{"formula": "gas-phase reaction RuBr3 → RuBr2 + Br", "xc": "PBE0-D3(BJ)", "Ru-Br bond length to the leaving ligand in the reactant [Å]": 2.340, "total Mayer-Wiberg bond order to the leaving ligand": 0.89, "relaxed bond stiffness (inverse compliance) of the bond being cleaved [N/m]": 218, "q_Bader(LG), reactant (LG = leaving group) [e]": -0.36, "electronic dissociation energy to unrelaxed fragments [kJ mol⁻¹]": 281}